Simulation summary

At the HISS level, the (110) surface of KSrRhH6 in F-43m (10.8 Å film) shows an E_vac − E_CBM of 1.56 eV. According to HISS, the (110) surface of Mg2SeTe in I-42d (17.5 Å film) has an E_vac − E_CBM of 3.07 eV. At the r²SCAN level, a 2D sheet of ordered Hf0.6Ti0.4S0.8Se1.2 shows an E_vac − E_CBM of 5.35 eV. According to rev-vdW-DF2, the (001) RbSrCl3 surface in No. 62 (d_slab = 7.6 Å) has an E_vac − E_CBM of 2.47 eV. At the GGA-PBEsol level, the (11-20) ScInSe2 surface in No. 160 (d_slab = 5.7 Å) shows an E_vac − E_CBM of 3.96 eV. According to HSE12, the (100) GaBiO4 surface in No. 65 (d_slab = 9.9 Å) has an E_vac − E_CBM of 7.66 eV. At the LDA level, the (100) ordered Hg0.4Zn0.6Se surface in No. 44 (d_slab = 8.2 Å) shows an E_vac − E_CBM of 4.68 eV. At the HSE level, the (11-20) CuHfNS surface in No. 166 (d_slab = 3.6 Å) shows an E_vac − E_CBM of 3.97 eV. At the optB88-vdW level, a 2D sheet of Pb3CdSSe3 in No. 44 (1-layer-thick film) (remark: doubtful) shows an E_vac − E_CBM of 3.54 eV. At the r²SCAN level, the (100) Pb4SnS5 surface in No. 87 (d_slab = 13.9 Å) shows an E_vac − E_CBM of 3.88 eV. According to r2SCAN+rVV10, the (100) cristobalite-type germania surface in No. 92 (d_slab = 12.5 Å) has an E_vac − E_CBM of 4.64 eV. According to r²SCAN, the (11-20) surface of Cs3RbK2Sb2 in P3m1 (15.4 Å film) has an E_vac − E_CBM of 2.01 eV. At the GGA-PBEsol level, the (100) surface of Cs2SnBr4I2 in I4/mmm (11.9 Å film) shows an E_vac − E_CBM of 5.30 eV. At the HISS+SOC level, the (110) ordered PbS0.25Se0.5Te0.25 surface in No. 123 (d_slab = 9.2 Å) shows an E_vac − E_CBM of 4.38 eV. At the AM05 level, the (010) BaScCuSe3 surface in No. 11 (d_slab = 6.0 Å) shows an E_vac − E_CBM of 3.28 eV. At the MS1 level, the (010) Cs2CaCd2S4 surface in No. 12 (d_slab = 4.2 Å) shows an E_vac − E_CBM of 2.22 eV.